Computed values

Compound; Case; Method; Remark; E_ads of the reactant (negative if bound) [eV]; Product energy minus the sum of the isolated reactant energies [eV]; E(product) − E(separated reactants) at the best site found [eV]
amorphous SiO₂ with 4.1 × 10¹⁴ F atoms/cm²; "etch step (*O)2SiF2 + COF2(g) → (*O)SiF3 + *OCOF (COF2 breaking the Si-O back bond; once the site has reacted with 1 HF), site: Si, initial bonds: F 1.56 Å, F 1.57 Å, O 1.60 Å, O 1.60 Å, bond broken: 1.60 Å, cell area: 1.45 nm²"; r2SCAN+rVV10; "not checked against measurements; one patch of a glass that a learned potential made; one site of one small amorphous model; the surface is metastable, as it has a lower form"; -0.48; -0.69; -0.79